Computed values

## rhombohedral K5H4F (space group R-3m), [0001], [11-20] shear strain component = +1.2%
DFT (PBEsol) results
E(ε) − E(0): 0.128 meV/atom
shearing stress (τ): 0.162 GPa

## tetragonal V-Al compound V3Al (space group P4/mmm), -1.6% biaxial strain parallel to (100)
MACE-MPA-0 (machine-learned potential) results
remark: without LO-TO splitting
highest optical phonon frequency at Γ: 297 cm⁻¹

## monoclinic In2HgTe2 (indium mercury telluride) (space group P2_1/m)
DFT (LDA) results
mean atomic volume: 29.0 Å³ per atom

## CaRuCdH6 (space group Cm)
DFT (PBEsol) results
Debye temperature from elastic wave velocities: 451.2 K

## Si3GeSn2 (space group I-4m2), +2% biaxial strain in the (001) plane
DFT (LDA) results
mean atomic volume: 25.3 Å³ per atom

## trigonal LaPtAsO6 (space group P312)
DFT (r2SCAN) results
remark: without LO-TO splitting
highest optical phonon frequency at Γ: 717 cm⁻¹

## rhombohedral LuGaSe2 (lutetium gallium selenide) (space group R-3m)
PET-OMat-S (machine-learned potential) results
isotropic shear modulus μ (Hill approximation): 25.95 GPa
Young's modulus (Voigt–Reuss–Hill average): 64.08 GPa
elastic stiffness c11: 78.20 GPa
elastic stiffness c12: 21.87 GPa
elastic stiffness c13: 24.44 GPa
elastic stiffness c33: 65.30 GPa

## monoclinic Y6P3TeS2 (space group C2/m)
optPBE-vdW results
mean atomic volume: 23.6 Å³ per atom